{"formula": "Ba₃LaInO₆(12-32) slab", "sg": "R-3c, no. 167", "case": "terminated by half a layer of La₂O₂, with O, Ba and 2 O beneath", "xc": "r²SCAN", "outer atoms move out from slab middle (La) [Å]": 0.07, "outer atoms move out from slab middle (O) [Å]": -0.23}
{"formula": "C₅H₉CdClN₂S₃(-111) slab", "sg": "P-1, no. 2", "case": "terminated by 3 H, with H beneath", "xc": "r2SCAN+rVV10", "outer atoms move out from slab middle (H) [Å]": 0.00}